Computed values

| Compound | Space group | System | Method | Calculated VBM–CBM gap [eV] | experiment |
|---|---|---|---|---|---|
| CaSiB2O6 | P1 | - | DFT-HSE06 | 7.13 | - |
| hübnerite (manganese tungsten oxide) | - | - | r²SCAN+U | 2.58 | - |
| Cs2PtPo2 | Immm | - | DFT-HSE06 | 1.32 | - |
| cubic double perovskite Sr2MnMoO6 | Fm-3m | - | DFT-HSE06 | 1.94 | - |
| LuAgCu4S4 (lutetium silver copper sulfide) | P2/m | - | DFT-HSE06 | 1.64 | - |
| Li3TlI4 | I-42m | - | HSEsol | 4.01 | - |
| KNi2Sn2 | I4/mmm | - | DFT-r2SCAN | 0.00 | - |
| Ba3RhO5 | P4/mmm | - | DFT-r2SCAN | 0.00 | - |
| Ag4SiO4 | P42/n | - | DFT-HSE06 | 1.85 | - |
| rutile-type ZrO2 | P42/mnm | - | DFT-HSE06 | 5.25 | ZrO2 (phase not stated): band gap 5.8 eV |
| Bi2Si2O7 | P-1 | - | G0W0 with spin-orbit coupling | 5.15 | - |
| BaMgSiO4 (barium magnesium orthosilicate) | P63 | - | DD-r²SCANH with spin-orbit coupling | 7.82 | - |
| Cs2Li3GaO4 (cesium lithium gallium oxide) | Ibam | - | DFT-HSE06 | 5.51 | - |
| Be12C3N4 | R3 | - | DFT-HSE06 | 3.03 | - |
| Be3H4Cl2 | P1 | - | DFT-HSE06 | 6.43 | - |
| Cs2Au2Sb (cesium gold antimonide) | P-3m1 | - | DFT-r2SCAN | 1.66 | - |
| LiLa2VO6 (lithium lanthanum vanadium oxide) | C2 | - | DFT-r2SCAN | 3.62 | - |
| CsLiPtSe3 (cesium lithium platinum selenide) | P63/mmc | - | vdW-DF-cx | 0.23 | - |
| KAs3O4Cl2 | P1 | - | r²SCANh | 4.52 | - |
| K2PdCl6 (dipotassium hexachloropalladate) | I4/mmm | - | DFT-r2SCAN | 0.18 | - |
| LiAg3TiTe4 | P-43m | - | DFT-HSE06 | 1.69 | - |
| Na2Zn3Te4 (sodium zinc telluride) | Ibam | - | r²SCAN+rVV10 | 1.39 | - |
| Li3TcO5 | Cc | - | DFT-HSE06 | 3.08 | - |
| TaZn4 intermetallic | P4/mmm | NSP calculation | DFT-r2SCAN | 0.00 | - |